Calculated properties

| crystal | space group | system | functional | remark | result |
|---|---|---|---|---|---|
| gaseous NiBr2 | - | name: nickel dibromide | binary-encounter-Bethe (BEB) theory on G0W0 levels//ωB97X-D3(BJ) | not checked against measurements | k$_{iz}$ (Maxwellian, T$_e$ = 2 eV) 3e-16 m³/s; k$_{iz}$ (Maxwellian, T$_e$ = 3 eV) 2.6e-15 m³/s; k$_{iz}$ (Maxwellian, T$_e$ = 5 eV) 1.7e-14 m³/s; k$_{iz}$ (Maxwellian, T$_e$ = 10 eV) 8.4e-14 m³/s |
| a-InGaZnO (In:Ga:Zn = 2:1:3) | - | Zn atom (bonded to 4 O at 1.96 to 2.06 Å), defect-free, quenched sample 3 | DFT (r2SCAN) | such values missed their lab check; a learned potential made the glass | ⁶⁷Zn quadrupole coupling C_Q (eQV_zz/h) -16.7 MHz; quadrupole asymmetry parameter η 0.57 |
| the gas-phase dissociative electron attachment e⁻ + YCl3(thf) → YCl2(thf)⁻ (as loosely held pieces) + Cl | - | thf: tetrahydrofuran | r2SCAN-D4//ωB97X-D3(BJ) | not checked against measurements | thermochemical reaction threshold ΔE(0 K) 5.42 eV |
| bare cubic TaN(100), distorted | - | F atom (bonded to Si) of intact adsorbed SiF4, coverage 0.65 per nm² | r2SCAN on r2SCAN+rVV10 geometries | the thin slab distorts; the surface is metastable, as it has a lower form; partly dissociated, with a bond stretched by over 18% | ground-state q$_{Bader}$(F) -0.84 e; Bader charge of F with the core hole (hole charge included) -0.05 e; Bader electrons gained by the adsorbate upon core-hole creation (overestimates the charge transfer) 0.53 |
| surface step Si$_3$H$_8$* + F* → SiH$_3$SiH$_2$SiH$_2$* + HF* on Si-terminated tetragonal MoSi$_2$(112) with 14.5 F per nm² already adsorbed | - | 1.24 nm² cell | rev-vdW-DF2 | this method missed its lab check on clean surfaces' barriers; the surface itself rearranges; an adsorbed state may be short-lived; the layer rearranges into a higher form than its reference, and a lower one may exist; the layer has a lower arrangement that the search missed; the barrier may be far too high, as the path may not begin at the reactant's lowest pose; may include a further rebuilding of the surface | reverse reaction barrier with respect to separately adsorbed products 2.10 eV |
| o-HfO$_2$(100)/a-Al$_2$O$_3$ heterostructure | - | O atom (bonded to 1 Al at 1.75 Å and 2 Hf at 2.10 to 2.13 Å; at the interface) in a stack | PBEsol ΔSCF on HSE06 geometries | atoms' shifts narrowly missed their lab check; one small model of the interface | core-level O 1s binding-energy shift (relative to the mean line inside the atom's own layer) -0.80 eV; initial-state part of the O 1s shift (relative to the mean line inside the atom's own layer) -0.15 eV; final-state (screening) part of the O 1s shift (relative to the mean line inside the atom's own layer) -0.65 eV |
| short-circuited TiN(111)/Hf$_{0.5}$Zr$_{0.5}$O$_2$(001)/TiN(111) capacitor with a polar Pca2_1 film and Ti-terminated electrodes | - | 8 cation planes thick, ordered alloy, rock-salt TiN strained to fit the film, single domain, polarization counted from cubic fluorite, with Al in place of all the outermost cations and 1/2 O removed for each outermost cation at its top interface, at the bottom electrode | spin-polarized r2SCAN+rVV10 on geometries relaxed without spin | the same calculation in r2SCAN+rVV10 missed its lab check; an interface reacted; includes any change in the interface's bonding | Φ$_n$(P away from electrode) − Φ$_n$(P toward electrode) 0.47 eV |
| BN | F-43m | Mg on B's site next to interstitial H, charge -1, spin 1/2, about C3v symmetry, nucleus: N with 4 B at 1.56 to 1.57 Å, 3.09 Å from the atom with the most spin | r2SCAN on HSE06 geometries | this charge is never the stable one | ¹⁴N nuclear quadrupole coupling constant -0.01 MHz; spin-up minus spin-down electron count in the atom's Voronoi cell 0.002 electrons |
| rock salt magnesium oxide | - | chlorine incorporated on the oxygen sublattice (ClO), charge +1 | PBEsol (partly with r2SCAN force constants) + T-matrix | not checked against measurements; the defect's scattering is probably a little low; a charged defect's resonance can depend on the cell's size | frequency of the lowest phonon-scattering resonance, sharp or broad, determined from scattering phase shifts 6.9 THz |
| RuAl (ruthenium aluminide) | Pm$\bar{3}$m, No. 221 | substitutional-interstitial Ti-N pair (Ti on the Al site), CsCl type structure, 108-site supercell, 1.88 Å apart, sharing 4 host neighbours, N beside 1 Al and 4 Ru | DFT (r2SCAN) | not checked against measurements | binding energy E$_b$ (positive values indicate an attractive interaction) 0.360 eV |
| EtOH adsorbed on amorphous Ta2O5 with 4.7 OH per nm² | - | coverage 0.79 per nm², intact | ωB97M-V//r2SCAN+rVV10 | not checked against measurements; one small patch, and a learned potential made the glass; the surface is metastable, as it has a lower form | adsorption energy, defined as E(adsorbate/surface) − E(surface) − E(free adsorbate) -1.06 eV |
| InGaZnO$_4$ (IGZO) | P2/m, No. 10 | vacancy–aluminum complex (VIn–AlZn), with its cations ordered, on the In site with 6 O neighbours at a mean 2.19 Å, net spin 1 μB at charge -1 and 0 μB at charge -2 | DFT (r2SCAN) | such energies were too low in their lab check | vertical transition energy for radiative electron capture, initial charge state -1 0.77 eV; vertical hole photoionization energy of the defect in charge state -1 1.03 eV |
| Hf$_{0.25}$Zr$_{0.75}$O$_2$ in the tetragonal P42/nmc structure with Mg replacing 3.12% of the cations, charge-balanced by vacancies on 1.56% of the O sites | - | stress-free, one quasi-random Zr24Hf7MgO63 cell | r2SCAN+rVV10 | - | effective coordination number of Mg 4.9; mean bond length around Mg 2.091 Å; effective coordination number of Zr 6.7; mean bond length around Zr 2.154 Å; effective coordination number of Hf 6.7; mean bond length around Hf 2.141 Å |
| SiO$_2$(101) (α-cristobalite, 4.9 single silanols/nm²) | - | reaction O-GaEt(OH)* + H2O → O-Ga(OH)2* + C2H6 (co-reactant's ligand exchange; following O-H* + GaEt3 → O-GaEt2* + C2H6 and then O-GaEt2* + H2O → O-GaEt(OH)* + C2H6; the grafted Ga is bonded to one O and one OH of the surface), 1.63 nm² cell | RPBE//r2SCAN+rVV10 | not checked against measurements | E(separated products) − E(separated reactants) -0.29 eV; reaction energy ΔE at the best site sampled, with reactants and products at infinite separation -0.62 eV; energy change on going from infinitely separated reactants to surface-bound products, before any desorb -0.15 eV; ΔE$_{des}$ (gaseous product) -0.14 eV |
| wurtzite aluminum nitride | - | vacancy–zirconium complex (VN–ZrAl), charge 0, spin 1, about Cs symmetry, nucleus: Al with 4 N at 1.88 to 1.90 Å, 3.31 Å from the atom with the most spin, mean of 2 alike | DD-PBE0 on HSE06 geometries | the isotropic part lacks core polarization | isotropic hyperfine parameter a for ²⁷Al 4.90 MHz; b(²⁷Al) = (A$_∥$ − A$_{iso}$)/2 0.59 MHz |
| alpha-aluminum fluoride | R$\bar{3}$c, No. 167 | molybdenum incorporated on the aluminum sublattice (MoAl) | DFT (r2SCAN) | - | Mo–F nearest-neighbour bond length for charge -2 2.06 Å; Mo off-site displacement, q = -2 0.64 Å |